Simulation summary

triclinic Ag9BS6 (P1, triclinic) by r²SCAN -> average net Bader charge per Ag atom 0.37 e, average net Bader charge per B atom 1.60 e, average net Bader charge per S atom -0.83 e
rhombohedral BaSr3Pd8 intermetallic (R3m, rhombohedral) by r²SCAN -> CIELAB lightness L* 80, CIE 1976 a* coordinate -7, color parameter b* 12, C* 14
V4Cr2Ga (R-3m) by r²SCAN -> heat of formation -0.03 eV atom⁻¹
Ba2GdGaS5 (P-1) by r²SCAN+rVV10 -> calculated energy gap 2.41 eV
orthorhombic strontium magnesium manganese nitride (SrMg2MnN4) (Pmn21, orthorhombic) by r²SCAN -> on-site magnetic moment m_Mn 0.88 μB
C28H24CoN18 (P-1) by r²SCAN+rVV10 shifted to the HSE06 gap -> refractive index extrapolated to infinite wavelength 1.67, high-frequency relative permittivity 2.80, index of refraction n for 589 nm light 1.69, long-wavelength birefringence 0.188, birefringence value (Δn) at λ = 589 nm 0.201, constringence 49
monoclinic YIrGa3 intermetallic (P21/m, monoclinic) by r²SCAN -> ε″ (interband, 3 eV) 13, ε″ (interband, 5 eV) 8.3
Mo5Sb4 (I4/m) by r²SCAN -> modulus of rigidity (G) 60.8 GPa, Young's modulus 156 GPa, Poisson ratio (ν) 0.28, mass density 9.01 g/cc, K 119 GPa, universal anisotropy 1.2